First-principles data

Q: What does r2SCAN meta-GGA give for the (1 0 0) facet of Cs$_3$CoF$_5$ in I4/mcm, No. 140?
A: The γ$_{surf}$ is 0.3 J m⁻².